According to r²SCAN+SOC, a neutral scandium-on-silicon antisite (Sc_{Si}) (next to 6 Sc and 3 Zr) in ScZrSi [P-62m] (27-site supercell) has a mean density of states in a window of roughly ±0.4 eV centred on E_F of 0.907 states/eV per atom.

At the DFT (PBEsol) level, ordered Mg0.4Cd0.6S0.6Te0.4 [R3m] shows a stiffness matrix element C33 of 80.43 GPa, a stiffness matrix element C44 of 12.22 GPa, a Voigt-Reuss-Hill Poisson ratio ν_VRH of 0.358, a polycrystalline P-wave velocity of 3.936 km s⁻¹, a speed of sound (shear waves, polycrystal) of 1.851 km s⁻¹ and an elastic Debye temperature θ_D of 205.3 K.

According to HSE06 hybrid DFT, the (11-20) surface of AgTlO2 [R-3m] (slab thickness = 6.9 Å) has a calculated direct gap E_g,dir of 1.077 eV.

According to r2SCAN meta-GGA, the (110) surface of Sc4TiN5 [I4/mmm] (slab thickness = 8.8 Å) has a mean density of states in a window of roughly ±0.2 eV centred on E_F of 0.149 states/eV per atom.